{"formula": "Bi5SbSe9", "case": "sheet", "xc": "PET-OMAD-S (machine-learned potential)", "remark": "doubtful: the cell and its end members may not have kept one structure", "mixing energy relative to isostructural Sb2Se3 and Bi2Se3 sheets [meV per atom]": -1.682}